monoclinic ZrO2, Mn-for-Zr substitution, charge 0, spin 3/2, about C1 symmetry, nucleus: O with 1 Mn at 1.85 Å and 2 Zr at 2.10 Å, 1.85 Å from the atom with the most spin; HSE06; ¹⁷O A_iso: 0.81 MHz; A_dip(¹⁷O) (A∥ = A_iso + 2A_dip): 6.27 MHz; ¹⁷O C_Q: -5.42 MHz; EFG asymmetry parameter η: 0.36; N↑ − N↓ in the atom's Voronoi cell: -0.049 electrons; atomic s spin population ρ_s (PAW sphere): -0.001 electrons
diffusion of boron along the Σ5 (210)[001] symmetrical tilt grain boundary in body-centered cubic molybdenum; r2SCAN (remark: this method missed its lab check; may depend on the cell's width); interstitial B energy relative to the most stable B site there: 0.03 eV
a-In-Zn-O (cation ratio In:Zn = 1:5), In atom (bonded to 6 O; 3.66 Å from the defect) at interstitial H (charge -1; as a hydroxyl; nearest metals Zn at 2.3 Å, Zn at 2.3 Å, Zn at 2.6 Å, In at 2.6 Å and In at 2.6 Å); HSE06 on r2SCAN geometries (remark: such values missed their lab check, which had only other elements; a learned potential made the glass; metals trap two of the electrons, and in HSE06 such forms are almost never as stable as charge +1); C_Q (e²qQ/h) of ¹¹⁵In: -315 MHz
In-Ga-Zn oxide (amorphous, 1:4:1 metal atomic ratio), Ga atom (bonded to 5 O; 2.56 Å from the defect) at interstitial H (charge -1; as a hydroxyl; nearest metals Ga at 2.4 Å, Ga at 2.6 Å, Zn at 2.7 Å, Ga at 2.8 Å and In at 3.0 Å); r2SCAN (remark: such values missed their lab check; a learned potential made the glass; it may ionize in a larger cell; metals trap two of the electrons, and in HSE06 such forms are almost never as stable as charge +1); quadrupole interaction constant C_Q of the ⁷¹Ga nucleus: 14.3 MHz; EFG asymmetry parameter η: 0.51
(-111) surface of monoclinic HfO2, hydroxylated with 2.3 terminal and 2.3 bridging OH per nm², reaction O-H* + AlHMe2 → O-AlMe2* + H2 (first ligand exchange), 1.31 nm² cell; RPBE//r2SCAN+rVV10 (remark: not checked against measurements); pre-reaction adsorption energy (negative = energetically favorable): -1.13 eV; E_rxn (non-interacting reactants to non-interacting products): -2.11 eV; reaction energy from isolated reactants to adsorbed products (before desorption): -2.05 eV; ΔE_des (gaseous product): -0.06 eV
amorphous InGaZnO4 quenched at 3 K/ps, Ga atom (bonded to 4 O; 2.41 Å from the defect) at interstitial H (charge -1; as a hydroxyl; nearest metals Ga at 2.4 Å, Zn at 2.4 Å, In at 2.5 Å, In at 2.8 Å and Ga at 3.3 Å); LAK on r2SCAN geometries (remark: such values missed their lab check; a learned potential made the glass; it may ionize in a larger cell; metals trap two of the electrons, and in HSE06 such forms are almost never as stable as charge +1; includes a lasting rearrangement of the glass; the sign means little, as η is near 1); quadrupole interaction constant C_Q of the ⁷¹Ga nucleus: 11.1 MHz
Si in Fd-3m, no. 227, ordered substitutional alloy with N occupying 1/16 of the Si sites, neutral Si15N cell of symmetry R3m, in shear on (111) along [11-2], other stresses relaxed; RPBE (remark: the structure may change to another form before the highest stress; the cell distorts with no load, and only one orientation of that was followed); τ_true at shear strain γ = 33.7%: 4.76 GPa; τ_true at shear strain γ = 37.2%: 4.40 GPa
amorphous SiO2 with 4.1 F per nm², Al atom (bonded to 3 Cl, and to O of the surface) of intact adsorbed AlCl3, coverage 0.69 per nm²; PBEsol ΔSCF on r2SCAN+rVV10 geometries (remark: its lab check passed, but had no case like this; one small patch, and a learned potential made the glass; the surface is metastable, as it has a lower form; its calibration, in a metal, may not carry over); Al 2p3/2 BE (vs. E_vac of the adsorbate-free surface, one-point calibration to experiment): 80.73 eV
AlOs in Pm-3m, no. 221, vacancy-assisted Cu migration, on Al's site, paired with a vacancy of Al; PBEsol on r2SCAN geometries (remark: the same calculation in r2SCAN missed its lab check; an upper bound; a lower path may be missing); activation energy of diffusion at a fixed vacancy concentration: 3.09 eV
CH3OH* → CH3O* + H* on the Si/Ti-terminated C54-TiSi2(131) surface (lattice parameters a < b < c); RPBE//rev-vdW-DF2; E_TS − E_IS, with the adsorbed reactant as initial state: 0.51 eV; apparent activation barrier, referenced to the gas-phase reactant: -0.26 eV
the reactant complex of the gas-phase abstraction Co(EtCp)2 + H → Co(cyclo[C(CHCH3)CHCHCHCH])(EtCp) + H2, triplet; ωB97X-D3(BJ); entropy change from the isolated reactants at 298 K and 1 bar: -82.8 J/(mol K); r(Co–H) for the extra bond linking the two reactants: 1.45 Å; MBO(Co–H) for the additional bond between reactants 1 and 2: 0.73; r(C–H) for the extra bond linking the two reactants: 2.02 Å; MBO(C–H) for the additional bond between reactants 1 and 2: 0.17; total Hirshfeld charge of the reactant 1 fragment: -0.01 e
TaN in P-62m, Os migration by the vacancy mechanism, on Ta's site, paired with a vacancy of Ta; r2SCAN; Bader charge on Os in the most stable configuration: 0.20 e; magnetic moment of the osmium atom in the minimum-energy configuration: 0 Bohr magnetons; ΔV_rel (ground state): -5.1 Å3; shortest Os–N interatomic distance in the most stable configuration: 1.99 Å
amorphous In-Ga-Zn oxide (In:Ga:Zn = 3:2:1), In atom (bonded to 5 O; to 6 O without the defect; 2.63 Å from the defect) at an O vacancy (charge +2; the missing O was bonded to 4 In; nearest metals In at 2.3 Å, In at 2.5 Å, In at 2.6 Å, In at 2.9 Å and In at 3.2 Å); LAK on r2SCAN geometries (remark: such values missed their lab check, which had only other elements; a learned potential made the glass); C_Q (e²qQ/h) of ¹¹⁵In: 305 MHz
α-Al2O3, Hf–vacancy defect pair (Hf_Al–V_Al), charge -3, spin 1/2, about C1 symmetry, nucleus: O with 3 Al at 1.81 to 1.93 Å and 1 Hf at 2.15 Å, 2.15 Å from the atom with the most spin; r2SCAN on HSE06 geometries; ¹⁷O C_Q: 1.92 MHz; N↑ − N↓ in the atom's Voronoi cell: 0.056 electrons
β-Si3N4(0001) functionalized with 6.0 NH2 and 6.0 NH per square nanometer, reaction N-SiH3* + N2H4 → N-SiH2(NHNH2)* + H2 (co-reactant's ligand exchange; following N-H* + SiH3(NiPr2) → N-SiH3* + HNiPr2; the grafted Si is bonded to one NH of the surface), 1.50 nm² cell; RPBE//r2SCAN+rVV10 (remark: r2SCAN+rVV10 missed its lab check on barriers; a higher saddle may lie on the way; the saddle covers only a later part of the step); E_a (from the adsorbed state): 1.49 eV; transition state energy E_TS referenced to the non-interacting reactants: 1.44 eV
*SiIOCH3 decomposition to *CH3O + *SiI over the Si-terminated (021) facet of ZrSi2 (lattice constants c < a < b); rev-vdW-DF2; transition-state O–Si bond length for the bond being broken: 2.38 Å; magnitude of the TS imaginary frequency with the slab atoms held fixed: 32 cm-1; q_Bader(ads) at the TS: -0.90 e; ZPVE correction to the forward barrier height: -0.02 eV